DFT results

MACE-MPA-0 (machine-learned potential) predicts that Co1 Pd2 Rh2 (I4/mmm, No. 139) has a Hill shear modulus of 87.68 GPa, a Young's modulus E in the Hill approximation of 229.8 GPa, an elastic stiffness c11 of 354.8 GPa, an elastic stiffness c12 of 93.33 GPa, an elastic stiffness c13 of 164.1 GPa and an elastic stiffness c33 of 267.7 GPa.

PBEsol predicts that HgCd2S2Se (P3m1) has a Hill shear modulus of 15.92 GPa, a Young's modulus E in the Hill approximation of 43.74 GPa, an elastic stiffness c11 of 84.21 GPa, an elastic stiffness c12 of 46.80 GPa, an elastic stiffness c13 of 41.88 GPa and an elastic stiffness c33 of 90.57 GPa.

SevenNet-0 (machine-learned potential) predicts that Ni1 Ru7 W2 (P3m1, No. 156) has a Hill shear modulus of 29.97 GPa, a Young's modulus E in the Hill approximation of 86.68 GPa, an elastic stiffness c11 of 328.9 GPa, an elastic stiffness c12 of 281.0 GPa, an elastic stiffness c13 of 227.2 GPa and an elastic stiffness c33 of 303.1 GPa.

SevenNet-0 (machine-learned potential) predicts that Cs1 La1 O6 Sn2 (P4/mmm, No. 123) has a Hill shear modulus of 77.04 GPa, a Young's modulus E in the Hill approximation of 194.9 GPa, an elastic stiffness c11 of 231.9 GPa, an elastic stiffness c12 of 93.93 GPa, an elastic stiffness c13 of 85.67 GPa and an elastic stiffness c33 of 248.1 GPa.